Calculated properties

At the r2SCAN+rVV10 level, a NiAl(001)/PbTiO3(001)/NiAl(001) capacitor (P4mm film, Ni-terminated electrodes) under short-circuit boundary conditions (16 cation planes thick, ending in TiO2 below and PbO above, CsCl-type NiAl strained to fit the film, abrupt single-domain model, polarized away from the top interface, at the interface that the polarization points toward) (remark: not checked against measurements) shows an areal density of Ti(film)–Al(electrode) contacts of 6.6 per nm², a shortest Ti(film)–Al(electrode) distance of 3.21 angstrom and a mean separation of film Ti and electrode Al atoms in contact across the interface of 3.21 angstrom.